First-principles data

1. Al₃HfPt₃Zr₂ [Amm2, #38]: DFT-HSE06 (remark: doubtful: it includes the strain energy of another functional's geometry) E_mix (ref. HfPtAl and ZrPtAl, both P-62m) 1.567 meV per atom